crystalline TiN on amorphous Al₂O₃, interfacial oxygen 4.5 nm⁻² was studied in DFT (r2SCAN) (remark: a learned potential made the glass; this method failed its lab check), where its effective work function equals 5.508 eV.
Within DFT (r2SCAN), Y₃Ni on amorphous SiO₂ (remark: a learned potential made the glass) is found to have an effective work function of 3.275 eV and a work function of the parted electrode of 2.926 eV.